Ni7In3 (C2/m), (010) surface, 7.6 Å film by BLYP => density of states N(E) averaged over approximately E_F ± 0.2 eV 1.018 states/eV per atom
La2NiCuGe2 (P-6m2), (11-20)-oriented surface, 6.2 Å slab by HISS+SOC => density of states N(E) averaged over approximately E_F ± 0.2 eV 0.483 states/eV per atom
Y3AuZn2 (P-3m1), (11-20)-oriented surface, 12.5 Å slab by GGA-PBEsol => density of states N(E) averaged over approximately E_F ± 0.2 eV 0.868 states/eV per atom
Ti2CoGa (P4/mmm), (110)-oriented surface, 3.9 Å slab by r2SCAN+rVV10 => density of states N(E) averaged over approximately E_F ± 0.2 eV 0.868 states/eV per atom
MnCoPtAl (F-43m), (110) surface, 6.3 Å film by LDA (VWN) => density of states N(E) averaged over approximately E_F ± 0.2 eV 0.833 states/eV per atom, highest spin moment of any atom 3.566 Bohr magnetons
HfCoGe (Pnma), (001)-oriented surface, 3.6 Å slab by HISS => density of states N(E) averaged over approximately E_F ± 0.2 eV 0.421 states/eV per atom
ZrNb2Mo2 (Cmcm), (001) surface, 9.3 Å film by r²SCAN => density of states N(E) averaged over approximately E_F ± 0.2 eV 1.131 states/eV per atom
CaSc2In3 (P4/mmm), (110)-oriented surface, 10.1 Å slab by HSE12s (remark: doubtful) => density of states N(E) averaged over approximately E_F ± 0.2 eV 0.485 states/eV per atom
CoPd2 (I4/mmm), (001) surface, 11.1 Å film by GGA-PBEsol => density of states N(E) averaged over approximately E_F ± 0.2 eV 1.041 states/eV per atom, spin polarization around the Fermi energy -65.77 %, highest spin moment of any atom 2.055 Bohr magnetons
MgSc4Al5 (P4/mmm), (110)-oriented surface, 6.7 Å slab by LDA => density of states N(E) averaged over approximately E_F ± 0.2 eV 0.823 states/eV per atom
Ca2Mg4Zn (R-3m) by HSE => density of states N(E) averaged over approximately E_F ± 0.2 eV 0.439 states/eV per atom
FePtPdNi (R3m), (11-20)-oriented surface, 4.0 Å slab by HSE => density of states N(E) averaged over approximately E_F ± 0.2 eV 0.324 states/eV per atom, spin polarization around the Fermi energy -23.76 %, highest spin moment of any atom 3.442 Bohr magnetons
La2Ni (C2/m), (110)-oriented surface, 3.5 Å slab by GGA-PBEsol => density of states N(E) averaged over approximately E_F ± 0.2 eV 1.370 states/eV per atom
SmScSi (I4/mmm), (001) surface, 7.8 Å film by r²SCAN => density of states N(E) averaged over approximately E_F ± 0.2 eV 2.131 states/eV per atom, spin polarization around the Fermi energy 88.50 %, highest spin moment of any atom 5.417 Bohr magnetons
Cu7In6 (R-3m), (10-11)-oriented surface, 8.9 Å slab by r2SCAN+D3(BJ)-ATM => density of states N(E) averaged over approximately E_F ± 0.2 eV 0.287 states/eV per atom
Co3Ga, (100) film, about 7 Å thick, with Al for the outermost Ga by r²SCAN => density of states N(E) averaged over approximately E_F ± 0.2 eV 0.503 states/eV per atom, spin polarization around the Fermi energy -30.96 %, highest spin moment of any atom 1.931 Bohr magnetons
Co2NiAl5 (I4mm) by HSE => density of states N(E) averaged over approximately E_F ± 0.2 eV 0.383 states/eV per atom
Cu7Al (R-3m) by SOGGA => density of states N(E) averaged over approximately E_F ± 0.2 eV 0.310 states/eV per atom
ZrNi2Sn (Fm-3m), (110)-oriented surface, 6.6 Å slab by BEEF-vdW => density of states N(E) averaged over approximately E_F ± 0.2 eV 0.900 states/eV per atom
sodium ozonide (NaO3) (Imm2), (100)-oriented surface, 9.3 Å slab by r²SCAN (remark: doubtful: the cells may differ in a second way, such as a distortion that only some of them made, so their differences needn't come from the stated change) => density of states N(E) averaged over approximately E_F ± 0.2 eV 0.447 states/eV per atom
L12-ordered CoPt3, (111)-oriented surface, 8.8 Å slab by optB88-vdW => density of states N(E) averaged over approximately E_F ± 0.2 eV 1.606 states/eV per atom, spin polarization around the Fermi energy -51.00 %, highest spin moment of any atom 2.000 Bohr magnetons
Ti4Mo3 (C2/m), (110) surface, 8.0 Å film by GGA-PBEsol => density of states N(E) averaged over approximately E_F ± 0.2 eV 1.243 states/eV per atom
Ru2PtGa3, (010)-cut slab, ≈13-Å-thick layer, film plane {110} in the underlying cubic frame, outermost Ru exchanged for Ir by GGA-PBEsol => density of states N(E) averaged over approximately E_F ± 0.2 eV 0.267 states/eV per atom
Ti3Sb (Pm-3m), (111)-oriented surface, 9.5 Å slab by LDA => density of states N(E) averaged over approximately E_F ± 0.2 eV 1.294 states/eV per atom
AuNi3Sn3 (Cm), (010)-oriented surface, 6.0 Å slab by HSE => density of states N(E) averaged over approximately E_F ± 0.2 eV 0.409 states/eV per atom
RhPt4Al5 (P4/m), (110) surface, 14.3 Å film by GGA-PBEsol => density of states N(E) averaged over approximately E_F ± 0.2 eV 0.420 states/eV per atom
Y4ScAs5 (I4/m), (001)-oriented surface, 8.5 Å slab by HSE => density of states N(E) averaged over approximately E_F ± 0.2 eV 0.020 states/eV per atom
CoPtNiSi3 (R3m), (11-20)-oriented surface, 7.4 Å slab by r2SCAN+rVV10 (remark: doubtful: the cells may differ in a second way, such as a distortion that only some of them made, so their differences needn't come from the stated change) => density of states N(E) averaged over approximately E_F ± 0.2 eV 0.502 states/eV per atom
Zr4NiGa (I422), (100)-oriented surface, 13.3 Å slab by optB88-vdW => density of states N(E) averaged over approximately E_F ± 0.2 eV 1.248 states/eV per atom
BaMg5Pt2 (Immm), (010)-oriented surface, 12.2 Å slab by vdW-DF-C09 => density of states N(E) averaged over approximately E_F ± 0.2 eV 0.554 states/eV per atom
Y2ZnGa3 (P3m1) by GGA-PBEsol => density of states N(E) averaged over approximately E_F ± 0.2 eV 0.479 states/eV per atom, Hill shear modulus 56.18 GPa, Hill-averaged Young's modulus 137.0 GPa, elastic modulus C11 172.9 GPa, elastic modulus C12 39.52 GPa, elastic modulus C13 59.18 GPa
HfZr2 (P6/mmm), (11-20) surface, 9.9 Å film by HSE => density of states N(E) averaged over approximately E_F ± 0.2 eV 1.029 states/eV per atom